First-principles data

According to r2SCAN+rVV10, Pm-3m PdCu3(100) on P-3m1 Hf2N2S(01-11) has a minimum interfacial distance of 2.08 Å and an interfacial dipole shift of 0.56 eV.

According to r2SCAN+rVV10, Pbam Ti9Se2(100) on I4/mmm Ba2ZnN2(110) has a minimum interfacial distance of 1.83 Å and an interfacial dipole shift of 1.75 eV.

According to r2SCAN+rVV10, P63/mmc V2AlC(0001) on Pmc21 AlInN2(100) [wurtzite (11-20)] has a minimum interfacial distance of 1.87 Å and an interfacial dipole shift of 1.66 eV.

At the r2SCAN+rVV10 level, Fm-3m Ni(100) on I4/mmm Sr3Ti2O7(001) shows a minimum interfacial distance of 2.01 Å and an interfacial dipole shift of 3.15 eV.